We ran hybrid DFT (HSE06) on trigonal ScTlGeI$_6$ (space group P312) and found that its calculated E$_g$ (direct) is 3.01 eV, its calculated band gap including spin-orbit coupling is 2.65 eV and its calculated smallest direct gap including spin–orbit coupling (SOC) is 2.81 eV.
We ran hybrid DFT (HSE06) on monoclinic silver iron fluoride (Ag$_5$Fe$_2$F$_{12}$) (space group C2/m) and found that its calculated E$_g$ (direct) is 1.99 eV.
When CsNH2 (space group P1) is calculated with hybrid DFT (HSE06), the calculated E$_g$ (direct) is 3.23 eV and the calculated band gap including spin-orbit coupling is 3.11 eV.
We ran hybrid DFT (HSE06) on cubic Mg$_4$P$_6$N$_{12}$Se (space group I-43m) and found that its calculated E$_g$ (direct) is 6.30 eV and its calculated band gap including spin-orbit coupling is 6.27 eV.
When triclinic C$_{18}$H$_{32}$CdN$_6$O$_6$S$_2$ (space group P-1) is calculated with r2SCAN+rVV10, the calculated E$_g$ (direct) is 2.86 eV.
We ran hybrid DFT (HSE06) on Ba4Mn3AmO12 (space group R-3m) and found that its calculated E$_g$ (direct) is 2.90 eV.
We ran hybrid DFT (HSE06) on cubic cesium lithium americium bromide (Cs$_2$LiAmBr$_6$) (space group Fm-3m) and found that its calculated E$_g$ (direct) is 2.48 eV.
We ran hybrid DFT (HSE06) on orthorhombic strontium manganese tantalum oxide (Sr$_4$MnTaO$_8$) (space group Cmmm) and found that its calculated E$_g$ (direct) is 2.94 eV and its calculated band gap including spin-orbit coupling is 2.53 eV.